[rev-vdW-DF2] amorphous SiO2 with 4.1 OH per nm², band of the antisymmetric Si-C stretch of CH3 bonded to Si (mixed with the skeletal bend at Si bonded to two C, Cl and O; rock of CH3 bonded to Si; one mode per cell) at the reacting site after the step O-H* + SiMe3Cl → O-SiMe2Cl* + CH4, 1.5 nm² cell (remark: one small patch, and a learned potential made the glass; the product may have lower forms): average length of the stretching bonds = 1.853 Å